When an O atom (bonded to 2 Ga and 2 Zn; 3.01 Å from the defect) at an O vacancy holding one H (charge -1; as H on metal; the missing O was bonded to 1 In and 2 Zn; nearest metals Zn at 1.8 Å, In at 2.1 Å, Zn at 2.8 Å, Zn at 2.8 Å and Zn at 3.0 Å) in amorphous In-Ga-Zn oxide (In:Ga:Zn = 1:3:6) is calculated with r²SCAN (remark: not checked against measurements; a learned potential made the glass; it may ionize in a larger cell; metals trap two of the electrons, and in HSE06 such forms are almost never as stable as charge +1; without the cell's charged background, about 0.2 eV higher per unit of positive charge; with the core hole its sign may differ), the initial-state O 1s binding-energy shift (relative to its element's mean in the defect-free film) is 0.58 eV and the initial-state O 1s binding-energy shift (relative to the same atom without the defect) is 0.06 eV. We ran r²SCAN on an O atom (bonded to 2 In and 2 Zn; 3.70 Å from the defect) at an O vacancy (charge 0; the missing O was bonded to 1 In and 2 Zn; nearest metals Zn at 1.9 Å, In at 1.9 Å, Zn at 2.3 Å, Ga at 2.8 Å and Ga at 3.0 Å) in amorphous InGaZnO4 (remark: not checked against measurements; a learned potential made the glass; with the core hole its sign may differ) and found that its initial-state O 1s binding-energy shift (relative to its element's mean in the defect-free film) is -0.30 eV and its initial-state O 1s binding-energy shift (relative to the same atom without the defect) is -0.01 eV. We ran r²SCAN on an O atom (bonded to 1 In, 1 Ga and 2 Zn; 2.82 Å from the defect) at an O vacancy holding two H (charge 0; as two H on metals; the missing O was bonded to 2 In and 2 Zn; nearest metals Zn at 1.8 Å, In at 2.2 Å, In at 2.4 Å, Zn at 3.0 Å and Ga at 3.4 Å) in amorphous oxide with a metal composition of In:Ga:Zn = 1:1:2 (remark: not checked against measurements; a learned potential made the glass; with the core hole its sign may differ) and found that its initial-state O 1s binding-energy shift (relative to its element's mean in the defect-free film) is 0.17 eV and its initial-state O 1s binding-energy shift (relative to the same atom without the defect) is -0.05 eV. When an O atom (bonded to 2 In and 1 Ga; 3.94 Å from the defect) at interstitial H (charge -1; as a hydroxyl; nearest metals Zn at 2.4 Å, Ga at 2.5 Å, In at 2.7 Å, In at 2.7 Å and In at 2.7 Å) in amorphous oxide with a metal composition of In:Ga:Zn = 2:1:3 is calculated with r²SCAN (remark: not checked against measurements; a learned potential made the glass; metals trap two of the electrons, and in HSE06 such forms are almost never as stable as charge +1; includes a lasting rearrangement of the glass; without the cell's charged background, about 0.2 eV higher per unit of positive charge; with the core hole its sign may differ), the initial-state O 1s binding-energy shift (relative to its element's mean in the defect-free film) is -0.32 eV and the initial-state O 1s binding-energy shift (relative to the same atom without the defect) is -0.37 eV. We ran r²SCAN on an O atom (bonded to 3 Ga; 3.70 Å from the defect) at interstitial H (charge +1; as a hydroxyl; nearest metals Ga at 2.4 Å, Ga at 2.5 Å, Ga at 2.5 Å, Ga at 2.7 Å and Ga at 2.8 Å) in amorphous Ga2O3 (remark: not checked against measurements; a learned potential made the glass; without the cell's charged background, about 0.2 eV higher per unit of positive charge; with the core hole its sign may differ) and found that its initial-state O 1s binding-energy shift (relative to its element's mean in the defect-free film) is -0.65 eV and its initial-state O 1s binding-energy shift (relative to the same atom without the defect) is -0.02 eV. We ran r²SCAN on an O atom (bonded to 3 In and 1 Zn; to 4 In without the defect; 3.69 Å from the defect) at interstitial H (charge -1; as a hydroxyl; nearest metals In at 2.7 Å, In at 2.8 Å, In at 2.9 Å, Ga at 2.9 Å and Zn at 3.1 Å) in amorphous oxide with a metal composition of In:Ga:Zn = 3:1:1 (remark: not checked against measurements; a learned potential made the glass; it may ionize in a larger cell; metals trap two of the electrons, and in HSE06 such forms are almost never as stable as charge +1; includes a lasting rearrangement of the glass; without the cell's charged background, about 0.2 eV higher per unit of positive charge; with the core hole its sign may differ) and found that its initial-state O 1s binding-energy shift (relative to its element's mean in the defect-free film) is 0.23 eV and its initial-state O 1s binding-energy shift (relative to the same atom without the defect) is 0.20 eV. We ran r²SCAN on an O atom (bonded to 1 In, 1 Ga and 1 Zn; 2.28 Å from the defect) at an O vacancy (charge +2; the missing O was bonded to 3 Ga; nearest metals Ga at 1.9 Å, Ga at 1.9 Å, Ga at 2.4 Å, Zn at 2.7 Å and Zn at 3.1 Å) in amorphous oxide with a metal composition of In:Ga:Zn = 1:3:2 (remark: not checked against measurements; a learned potential made the glass; without the cell's charged background, about 0.2 eV higher per unit of positive charge; with the core hole its sign may differ) and found that its initial-state O 1s binding-energy shift (relative to its element's mean in the defect-free film) is 0.22 eV and its initial-state O 1s binding-energy shift (relative to the same atom without the defect) is 0.50 eV. When an O atom (bonded to 3 Ga; 2.75 Å from the defect) at an O vacancy (charge 0; the missing O was bonded to 1 In and 2 Ga; nearest metals In at 1.4 Å, Ga at 2.0 Å, Ga at 2.5 Å, Zn at 3.5 Å and Ga at 3.5 Å) in amorphous In-Ga-Zn oxide (In:Ga:Zn = 2:3:1) is calculated with r²SCAN (remark: not checked against measurements; a learned potential made the glass; with the core hole its sign may differ), the initial-state O 1s binding-energy shift (relative to its element's mean in the defect-free film) is -0.41 eV and the initial-state O 1s binding-energy shift (relative to the same atom without the defect) is 0.31 eV. We ran r²SCAN on an O atom (bonded to 3 In; 3.05 Å from the defect) at an O vacancy (charge +2; the missing O was bonded to 3 In; nearest metals In at 2.5 Å, In at 2.9 Å, In at 3.2 Å, In at 3.6 Å and In at 3.8 Å) in amorphous In2O3 (remark: not checked against measurements; a learned potential made the glass; includes a lasting rearrangement of the glass; without the cell's charged background, about 0.2 eV higher per unit of positive charge; with the core hole its sign may differ) and found that its initial-state O 1s binding-energy shift (relative to its element's mean in the defect-free film) is 0.12 eV and its initial-state O 1s binding-energy shift (relative to the same atom without the defect) is 0.23 eV. We ran r²SCAN on an O atom (bonded to 2 Ga and 1 Zn; 3.27 Å from the defect) at interstitial H (charge -1; as a hydroxyl; nearest metals Ga at 2.4 Å, Ga at 2.4 Å, Ga at 2.5 Å, In at 2.7 Å and In at 2.9 Å) in amorphous oxide with a metal composition of In:Ga:Zn = 1:4:1 (remark: not checked against measurements; a learned potential made the glass; metals trap two of the electrons, and in HSE06 such forms are almost never as stable as charge +1; includes a lasting rearrangement of the glass; without the cell's charged background, about 0.2 eV higher per unit of positive charge; with the core hole its sign may differ) and found that its initial-state O 1s binding-energy shift (relative to its element's mean in the defect-free film) is -0.13 eV and its initial-state O 1s binding-energy shift (relative to the same atom without the defect) is -0.08 eV. When an O atom (bonded to 2 In and 1 Ga; 3.99 Å from the defect) at an O vacancy (charge 0; the missing O was bonded to 1 In and 2 Ga; nearest metals In at 1.6 Å, Ga at 1.7 Å, Ga at 2.9 Å, In at 3.1 Å and Zn at 3.4 Å) in amorphous oxide with a metal composition of In:Ga:Zn = 1:2:1 is calculated with r²SCAN (remark: not checked against measurements; a learned potential made the glass; includes a lasting rearrangement of the glass; with the core hole its sign may differ), the initial-state O 1s binding-energy shift (relative to its element's mean in the defect-free film) is -0.53 eV and the initial-state O 1s binding-energy shift (relative to the same atom without the defect) is -0.15 eV. We ran r²SCAN on an O atom (bonded to 2 Ga and 2 Zn; 3.09 Å from the defect) at an O vacancy holding one H (charge +1; as H on metal; the missing O was bonded to 4 Zn; nearest metals Zn at 1.8 Å, Zn at 1.9 Å, Zn at 1.9 Å, Zn at 2.7 Å and Ga at 3.8 Å) in amorphous gallium zinc oxide with an atomic Ga:Zn ratio of 1:5 (remark: not checked against measurements; a learned potential made the glass; without the cell's charged background, about 0.2 eV higher per unit of positive charge; with the core hole its sign may differ) and found that its initial-state O 1s binding-energy shift (relative to its element's mean in the defect-free film) is 0.88 eV and its initial-state O 1s binding-energy shift (relative to the same atom without the defect) is 0.17 eV. We ran r²SCAN on an O atom (bonded to 3 In; to 3 In and 1 Ga without the defect; 3.84 Å from the defect) at an O vacancy (charge +2; the missing O was bonded to 3 In; nearest metals In at 1.9 Å, In at 2.3 Å, In at 2.4 Å, In at 3.1 Å and Ga at 3.2 Å) in amorphous indium gallium oxide with an atomic In:Ga ratio of 1:1 (remark: not checked against measurements; a learned potential made the glass; without the cell's charged background, about 0.2 eV higher per unit of positive charge; with the core hole its sign may differ) and found that its initial-state O 1s binding-energy shift (relative to its element's mean in the defect-free film) is -0.05 eV and its initial-state O 1s binding-energy shift (relative to the same atom without the defect) is -0.10 eV. We ran r²SCAN on an O atom (bonded to 4 Zn; 2.54 Å from the defect) at an O vacancy holding one H (charge -1; as H on metal; the missing O was bonded to 4 Zn; nearest metals Zn at 1.3 Å, Zn at 1.7 Å, Zn at 1.7 Å, Zn at 2.8 Å and In at 3.3 Å) in amorphous indium zinc oxide with an atomic In:Zn ratio of 1:3 (remark: not checked against measurements; a learned potential made the glass; it may ionize in a larger cell; metals trap two of the electrons, and in HSE06 such forms are almost never as stable as charge +1; includes a lasting rearrangement of the glass; without the cell's charged background, about 0.2 eV higher per unit of positive charge; with the core hole its sign may differ) and found that its initial-state O 1s binding-energy shift (relative to its element's mean in the defect-free film) is 0.07 eV and its initial-state O 1s binding-energy shift (relative to the same atom without the defect) is 0.28 eV. When an O atom (bonded to 1 In and 3 Zn; 3.15 Å from the defect) at interstitial H (charge -1; as H on metal; nearest metals Zn at 1.6 Å, Zn at 1.7 Å, Zn at 2.4 Å, Zn at 2.6 Å and Zn at 3.1 Å) in amorphous In-Zn oxide (In:Zn = 1:5) is calculated with r²SCAN (remark: not checked against measurements; a learned potential made the glass; usually not the lowest form at this charge; without the cell's charged background, about 0.2 eV higher per unit of positive charge; with the core hole its sign may differ), the initial-state O 1s binding-energy shift (relative to its element's mean in the defect-free film) is 0.02 eV and the initial-state O 1s binding-energy shift (relative to the same atom without the defect) is 0.30 eV. We ran r²SCAN on an O atom (bonded to 1 Ga and 2 Zn; to 2 Ga and 2 Zn without the defect; 2.00 Å from the defect) at interstitial H (charge +1; as a hydroxyl; nearest metals Zn at 2.4 Å, Zn at 2.4 Å, Zn at 2.5 Å, Ga at 2.6 Å and Ga at 2.7 Å) in amorphous Ga-Zn oxide (Ga:Zn = 1:1) (remark: not checked against measurements; a learned potential made the glass; includes a lasting rearrangement of the glass; without the cell's charged background, about 0.2 eV higher per unit of positive charge; with the core hole its sign may differ) and found that its initial-state O 1s binding-energy shift (relative to its element's mean in the defect-free film) is -0.02 eV and its initial-state O 1s binding-energy shift (relative to the same atom without the defect) is -0.60 eV.